Calculated properties

We ran BLYP on MgSc2N (P63/mmc, #194) (remark: doubtful: it includes the strain energy of another functional's geometry) and found that its ΔHf is -0.96 eV atom⁻¹.

We ran r²SCAN on La4SeS3 (Pm-3m) and found that its ΔHf is -2.40 eV atom⁻¹.

When Hf6CoZn2 (P-62m, #189) is calculated with SCAN (remark: doubtful: it includes the strain energy of another functional's geometry), the ΔHf is -0.21 eV atom⁻¹.

When Sc6MnAs2 (P-62m) is calculated with GGA-PBEsol, the ΔHf is -0.73 eV atom⁻¹.

When YMoN3 (Pmc21, #26) is calculated with r²SCAN, the ΔHf is -1.09 eV atom⁻¹.

We ran DFT-LDA on Ti6SiC2F6 (P-31m, #162) (remark: doubtful: it includes the strain energy of another functional's geometry) and found that its ΔHf is -2.28 eV atom⁻¹.

We ran SOGGA on Ti2CoZn (P4/mmm) (remark: doubtful: it includes the strain energy of another functional's geometry) and found that its ΔHf is -0.28 eV atom⁻¹.

We ran PET-MAD-S 1.6 (machine-learned potential) on TaW2 (C2/m, #12) and found that its ΔHf is -0.07 eV atom⁻¹.

When BaSrZr2O6 (I-42m, #121) is calculated with MACE-MPA-0 (machine-learned potential), the ΔHf is -3.38 eV atom⁻¹.

When Na2CaMgBr6 (R3, #146) is calculated with MS2 (remark: doubtful: it includes the strain energy of another functional's geometry), the ΔHf is -1.84 eV atom⁻¹.

We ran r2SCAN+D3(BJ) on Ge6As4SbP (Cm) and found that its ΔHf is -0.01 eV atom⁻¹.

When Ta8RuAlC6 (P-6m2) is calculated with r2SCAN-L (remark: doubtful: it includes the strain energy of another functional's geometry), the ΔHf is -0.61 eV atom⁻¹.

We ran r2SCAN+D3(BJ)+SOC on ScPt5Zn4 (P4/mmm, #123) (remark: doubtful: it includes the strain energy of another functional's geometry) and found that its ΔHf is -0.73 eV atom⁻¹.

When SnBiSe3 (P21/m, #11) is calculated with TM (remark: doubtful: it includes the strain energy of another functional's geometry), the ΔHf is -0.38 eV atom⁻¹.

When Sr2Pd (I4/mcm, #140) is calculated with PET-MAD-S 1.6 (machine-learned potential), the ΔHf is -0.40 eV atom⁻¹.

We ran DFT-LDA on TiW2Al9 (Fmmm, #69) and found that its ΔHf is -0.26 eV atom⁻¹.

When PdSeS (P213, #198) is calculated with TPSS (remark: doubtful: it includes the strain energy of another functional's geometry), the ΔHf is -0.15 eV atom⁻¹.

When BaPdSe2 (Cmcm, #63) is calculated with PET-OMat-S+D3(BJ) (machine-learned potential), the ΔHf is -1.13 eV atom⁻¹.

We ran r2SCAN+rVV10 on V2Fe3Si (P63/mmc, #194) (remark: doubtful: it includes the strain energy of another functional's geometry) and found that its ΔHf is -0.24 eV atom⁻¹.

When MnCoNi2 (P4/mmm, #123) is calculated with DFT-LDA (remark: doubtful: it includes the strain energy of another functional's geometry), the ΔHf is 0.03 eV atom⁻¹.

When Ti3In2Se6 (C2/m) is calculated with r²SCAN, the ΔHf is -1.06 eV atom⁻¹.

When Zn2AlIn2MnS8 (C2/m, #12) is calculated with BLYP (remark: doubtful: it includes the strain energy of another functional's geometry), the ΔHf is -0.68 eV atom⁻¹.

When Ru4Rh3 (P63/m, #176) is calculated with DFT-LDA (remark: doubtful: it includes the strain energy of another functional's geometry), the ΔHf is 0.01 eV atom⁻¹.

When Hf2CuGe (P21/m, #11) is calculated with PET-OMat-S (machine-learned potential), the ΔHf is -0.46 eV atom⁻¹.

When La5Ag4Al (P4/mmm, #123) is calculated with r²SCAN, the ΔHf is -0.29 eV atom⁻¹.

We ran MS0 on GaAl4P2As3 (Imm2) (remark: doubtful: it includes the strain energy of another functional's geometry) and found that its ΔHf is -0.64 eV atom⁻¹.

We ran HSE on NiNb2S6 (C2/m, #12) (remark: doubtful: it includes the strain energy of another functional's geometry) and found that its ΔHf is -0.95 eV atom⁻¹.

When ScTaO4 (scandium tantalate) (Pmn21, #31) is calculated with DFT-LDA (remark: doubtful: it includes the strain energy of another functional's geometry), the ΔHf is -3.40 eV atom⁻¹.

When Ba3Ag4In2 (C2/m, #12) is calculated with GGA-PBEsol, the ΔHf is -0.30 eV atom⁻¹.

We ran HSE on La4RuCu2Au (Pmm2, #25) and found that its ΔHf is -0.38 eV atom⁻¹.

We ran optB86b-vdW on TaAl (I41/amd, #141) (remark: doubtful: it includes the strain energy of another functional's geometry) and found that its ΔHf is -0.17 eV atom⁻¹. In experiments on TaAl (phase not stated), the formation enthalpy is -0.416 eV/atom (298 K).

When Cu4TiSiSe2Te4 (Cm) is calculated with MACE-MPA-0 (machine-learned potential), the ΔHf is -0.23 eV atom⁻¹.